First-principles data

arsenopyrite-type FeAsSe, (110) surface plane, thickness t = 11.8 Å / DFT-r2SCAN (remark: doubtful) / magnetization M: 0.33 Bohr magnetons per atom
WPd₆Zn (space group P4/mmm, No. 123) / OFR2 / electronic density of states near the Fermi level (within about 0.4 eV): 0.472 states/eV per atom
CaAuAs (space group P6̄m2, No. 187), (112̄0) surface plane, thickness t = 15.2 Å / DFT-HSE06 / electronic density of states near the Fermi level (within about 0.2 eV): 0.170 states/eV per atom
Ti₆AuAs₂ (space group P6̄2m, No. 189) / PET-MAD-S 1.6 (machine-learned potential) / atomic volume: 16.6 A^3/atom
GaCl (space group C2/m, No. 12), isolated sheet, 1 layer thick / DFT (LDA) / computed VBM–CBM gap: 0.66 eV
Ti8CoIr7Rh8 (space group P2) / DFT-PBEsol / average distance between Ir and its 12 nearest neighbours: 2.705 Å / average distance between Co and its 12 nearest neighbours: 2.698 Å
Mg₃Rh₂Cu (space group P4/mmm, No. 123), (101) surface plane, thickness t = 11.9 Å / DFT-r2SCAN / average nearest-neighbor distance: 2.606 Å / distance between the top and bottom atomic planes of the slab: 10.76 Å / minimum atomic pair distance r_min: 2.515 Å
zincblende GaSb (space group F4̄3m, No. 216), bromine substitutional on antimony (Br_Sb), 1 in every 16 substituted / r2SCAN+D3(BJ) / computed HOMO-LUMO energy gap ΔE_HL: 0.000 eV